When the band of the Si-H stretch of SiH bonded to three Si (the lower in wavenumber of 2 such; one mode per cell) at the reacting site after the step H2O(g) → OH* + H* (at two bonded surface atoms (bare Si and bare Si)) on otherwise hydrogen-covered silicon (110) face (in-plane cell area of 1.3 nm²) is calculated with r2SCAN+rVV10 (remark: the product may have lower forms), the average length of the stretching bonds is 1.503 Å and the Cartesian interatomic force constant along the bond is 15.0 eV/Å².
We ran PBEsol ΔSCF on r2SCAN+rVV10 geometries on a C atom (bonded to H, 2 C and Hf) of intact adsorbed HfCp(NMe2)3 on adsorbate-free β-Si3N4(0001) (adsorbate coverage of 0.67 per nm²) (remark: not checked against measurements; the surface is metastable, as it has a lower form; partly dissociated, with a bond stretched by over 18%; at best metastable, as a reacted form is lower; less sure, as electrons probably drifted into a level that the hole pulls down) and found that its C 1s ΔBE relative to C bound to H, 2 C and Hf in gaseous CpHf[N(CH3)2]3 is -0.12 eV.
When the reaction Zn-O + NH3 → Zn-NH2 + H-O of one molecule with one Zn-O bond in InGaZnO4 in the amorphous state (mean of representative bonds, n = 2) is calculated with PBE0-D3(BJ) on r2SCAN+rVV10 geometries (remark: barely checked against measurements; a learned potential made the glass; probably about 0.2 eV too low, to judge by coupled cluster on molecules; the search is unsure in glasses with a metal; the molecule may have easier ways to react; at some sites the attacked bond doesn't fully break), the energy of the activated complex relative to the free gas and the bare glass is 1.82 eV.
We ran HSE06-D3(BJ)//r2SCAN+rVV10 on the reaction In(CH3)3(g) → In(CH3)2* + CH3* (dissociative adsorption) at the two atoms of one dimer (bare As and bare As) on adsorbate-free AlAs(001)-c(4×4)β (middle dimer of its block, 1.28 nm² cell) (remark: r2SCAN+rVV10 missed its lab check on barriers; other bonds change too; the saddle covers only part of the step) and found that its intrinsic activation energy (adsorbed state to transition state) is 1.02 eV and its E(TS) − E(separated reactants) is 0.26 eV.
When an In atom (bonded to 5 O at 2.06 to 2.19 Å) in amorphous InGaZnO_x (In/Ga/Zn molar ratio 5/1/6) (pristine structure from quench run 5) is calculated with LAK on r2SCAN geometries (remark: such values missed their lab check, which had only other elements; a learned potential made the glass), the quadrupole coupling constant C_Q of ¹¹⁵In is 281 MHz.
We ran HSE06 on r2SCAN geometries on SiGe (F-43m) with Be on 6.25% of the Ge sites (1.5×10²¹ cm⁻³) (ordered alloy, periodic array of neutral dopants, at the undoped r2SCAN lattice, no spin-orbit coupling) (remark: this method missed its lab check) and found that its optical m* (undoped host, RBA, same hole density p) is 0.388 m0 and its unscreened ħω_p (undoped host, rigid bands, same hole concentration) is 3.23 eV.
When Tc on Al's site in wurtzite AlN (P63mc) (charge -2, spin 2, about Cs symmetry, nucleus: Al with 4 N at 1.82 to 1.91 Å, 3.33 Å from the atom with the most spin, mean of 2 alike) is calculated with HSE06 (remark: the isotropic part lacks core polarization), the smallest-magnitude principal component of A(²⁷Al) is 2.89 MHz, the principal ²⁷Al hyperfine coupling of second-largest magnitude is 3.52 MHz and the aluminum-27 A-tensor principal value with the largest magnitude is 4.50 MHz.
When a free-standing (010) film of 6 cation layers cut from polar orthorhombic (Pca21) HfO2 (polar axis c, 2×1 cell, bare, doped with 2 N for O and 1 O vacancy per 53 Å² cell, dopants in the outermost cation layer at the face with the higher vacuum level before doping) is calculated with r2SCAN on r2SCAN+rVV10 geometries (remark: not checked against measurements), the nitrogen doping energy ΔE for film + NH3 → doped film + H2O is 2.678 eV per N and the Δ(ΔE_vac) on doping (higher minus lower vacuum-level face of the undoped film) is -0.33 eV.